PtPdSi (F-43m) by MACE-MPA-0 (machine-learned potential) -> longitudinal acoustic velocity (polycrystalline average) 4.442 km/s, polycrystalline transverse sound velocity 2.045 km/s, elastic-constant Debye temperature T_D 274.4 K
V₅Ge (Cmmm, No. 65) by GGA-PBEsol -> longitudinal acoustic velocity (polycrystalline average) 6.459 km/s, polycrystalline transverse sound velocity 3.153 km/s, elastic-constant Debye temperature T_D 448.1 K
ScAu₄In (Cmmm, No. 65) by GGA-PBEsol -> longitudinal acoustic velocity (polycrystalline average) 3.599 km/s, polycrystalline transverse sound velocity 1.642 km/s, elastic-constant Debye temperature T_D 210.2 K
PdSnSb (F4̄3m, No. 216) by PET-OMat-S (machine-learned potential) -> longitudinal acoustic velocity (polycrystalline average) 3.396 km/s, polycrystalline transverse sound velocity 0.984 km/s, elastic-constant Debye temperature T_D 116.0 K